According to r2SCAN+rVV10, orthorhombic NiPdTe (Pnma) has a density of 9.89 g/cm³, an energy above competing phases of 8 meV/atom, a cohesive energy of 4.21 eV/atom and a states at Fermi level of 0.48 per eV per atom.
At the r2SCAN+U level, gamma-LiFeO2 (I41/amd) shows a density of 4.40 g/cm³ and an energy above competing phases of -60 meV/atom. When LiFeO2 (cubic, Fm-3m) is measured, the density is 4.368 g/cm³ (single crystal).
At the r2SCAN level, the (100) face of orthorhombic BaMg<sub>10</sub>Ag<sub>2</sub> (Fmmm) shows a work function of 3.4 eV.
At the HSE06 level, tetragonal AgMg<sub>2</sub>InTe<sub>4</sub> (I-42m) shows a lattice thermal conductivity in its best direction at 300 K by the Boltzmann equation in HSE06 of 3.25 W/(m K).
At the r2SCAN level, low clinoenstatite magnesium metasilicate shows a density of 3.21 g/cm³, an energy above competing phases of -7 meV/atom and a cohesive energy of 6.05 eV/atom. Experimentally, MgSiO3 (P21/c) has a density of 3.192 g/cm³ (monoclinic, 298 K).
According to Boltzmann equation in r2SCAN+U, with Zn's mass set to 24.3, Zn2NiTa2O8 (C2/c) (temperature: 300, mass of: Zn, mass: 24.3) (remark: without scattering by spins) has a mean lattice thermal conductivity at 300 K by the Boltzmann equation in r2SCAN+U, with one element's mass changed of 5.14 W/(m K), a lattice thermal conductivity in its best direction at 300 K by the Boltzmann equation in r2SCAN+U, with one element's mass changed of 6.55 W/(m K), a lattice thermal conductivity in its worst direction at 300 K by the Boltzmann equation in r2SCAN+U, with one element's mass changed of 4.28 W/(m K), a ratio of the best direction's lattice thermal conductivity to the worst's at 300 K by the Boltzmann equation in r2SCAN+U, with one element's mass changed of 1.53, a mean lattice thermal conductivity with one isotope of each element at 300 K by the Boltzmann equation in r2SCAN+U, with one element's mass changed of 5.15 W/(m K) and a lattice thermal conductivity along a at 300 K by the Boltzmann equation in r2SCAN+U, with one element's mass changed of 4.28 W/(m K).
According to Boltzmann equation in the hybrid HSE06, orthorhombic BaCuScS<sub>3</sub> (Cmcm) has a share of the lattice thermal conductivity that is tunnelling between modes at 300 K by the Boltzmann equation in HSE06 of 6.11 %, a ratio of the best direction's lattice thermal conductivity to the worst's at 300 K by the Boltzmann equation in HSE06 of 1.88, a lattice thermal conductivity in its worst direction at 300 K by the Boltzmann equation in HSE06 of 2.17 W/(m K), a mean width of the phonons, as a share of their frequency, at 300 K by the Boltzmann equation in HSE06 of 2.34 %, a mean lattice thermal conductivity at 300 K by the Boltzmann equation in HSE06 of 2.89 W/(m K) and a mean lattice thermal conductivity in HSE06 at 300 K in grains of 50 nm of 1.9 W/(m K).
At the r2SCAN level, the (10-2) face of monoclinic Na<sub>2</sub>Mg<sub>2</sub>O<sub>3</sub> (P2<sub>1</sub>/c) shows an ionization energy of 4.3 eV.
At the HSE06 level, rhombohedral TiSn(BO<sub>3</sub>)<sub>2</sub> (R-3) shows a theoretical band gap of 3.2 eV.
At the r2SCAN level, orthorhombic YPtGe (Pnma) shows a ratio of the second-greatest to the greatest of the three principal plasma energies of 0.77, a share of sunlight that a flat surface absorbs of 50 %, a transmittance of daylight through a film 10 nm thick of 35 %, a plasmonic quality −ε1/ε2 at 633 nm of 0.00, a reflectance at 633 nm of 43 % and a contrast of the reflectance between polarisations at 633 nm of 18 points.
At the r2SCAN+U level, triclinic Sr<sub>2</sub>Co(SeO<sub>3</sub>)<sub>3</sub> (P-1) shows a shear modulus of 24 GPa and a Young's modulus of 61 GPa.
According to r2SCAN, Ba2Ni5Si4 (C2/m) has a logarithmic mean energy of the phonons that couple in r2SCAN of 7.5 meV, a London penetration depth without defects in r2SCAN of 82 nm, a coherence length without defects in r2SCAN of 284 nm, a spread of the superconducting gap over the Fermi surface in r2SCAN of 107 % and a product of λ and the phonons' mean square energy in r2SCAN of 146 meV².
According to r2SCAN, orthorhombic HoCoSi<sub>2</sub> (Cmcm) has a resistivity times mean free path of 12.7 10⁻¹⁶ Ω m², a resistivity times mean free path, along the best axis of 8.5 10⁻¹⁶ Ω m², a resistivity times mean free path, along the worst axis of 33.8 10⁻¹⁶ Ω m² and a spin polarisation of the current, negative for the minority spin of 0.00 %.
According to r2SCAN, orthorhombic CuHg<sub>2</sub>Se<sub>3</sub> (Imm2) has a formation energy of -0.2 eV per atom.
At the r2SCAN level, hexagonal Zr<sub>3</sub>Nb<sub>2</sub>Ge<sub>3</sub> (P6<sub>3</sub>/mcm) shows a volume of 19 Å³ per atom.
At the r2SCAN+rVV10 level, trigonal Sb<sub>5</sub>Se<sub>5</sub>S<sub>2</sub> (P-3m1) shows a density of 5.62 g/cm³, an energy above competing phases of 82 meV/atom, a cohesive energy of 3.01 eV/atom and a states at Fermi level of 0.29 per eV per atom.
At the r2SCAN level, In2SiO5 (I41/amd) shows a theoretical band gap of 3.0 eV.
According to r2SCAN+U, monoclinic Cu<sub>2</sub>Ti<sub>3</sub>O<sub>8</sub> (C2/m) has a density of 4.65 g/cm³ and an energy above competing phases of 85 meV/atom.
According to a photodiode's simulation (drift-diffusion, with HSE06's gap and AMSET on r2SCAN's bands), melilite-type Ba<sub>2</sub>ZnGe<sub>2</sub>OS<sub>6</sub> has a photodiode bandwidth of 0.59 GHz, a bandwidth-efficiency product of 0.51 GHz, a saturation current density of 139.3 A/cm² and a quantum efficiency at 355 nm of 86 %.
According to G0W0 with spin-orbit coupling, La5C2I9 (P-1) has a theoretical band gap of 2.4 eV.
According to G0W0@r2SCAN, tetragonal ZrPd<sub>7</sub> (P4/mmm) (start: r²SCAN) has a lifetime of electrons at 2 eV by G0W0 of 11.4 fs, an inelastic mean free path of electrons at 2 eV by G0W0 of 2.8 nm, a lifetime of holes at 2 eV by G0W0 of 2.7 fs, an inelastic mean free path of holes at 2 eV by G0W0 of 0.7 nm and an inelastic mean free path of electrons at 5 eV by G0W0 of 1.6 nm.
According to HSE06, orthorhombic CsSm<sub>2</sub>CuSe<sub>4</sub> (Cmcm) (remark: 4f levels left out) has a theoretical least direct gap of 1.73 eV.
According to r2SCAN+DMFT at 600 K with a fixed double counting, monoclinic Fe<sub>8</sub>Al<sub>2</sub>Si (C2/m) has a resistivity's change with a tenth of the assumed scattering rate of 3 %, a paramagnet's power factor at 600 K by DMFT of 0.6 μW/(cm K²) and a paramagnet's electronic thermal conductivity at 600 K by DMFT of 9.3 W/(m K).
At the r2SCAN level, monoclinic Sm<sub>2</sub>PdGa<sub>3</sub> (Cm) shows a shear modulus of 46 GPa and a Young's modulus of 116 GPa.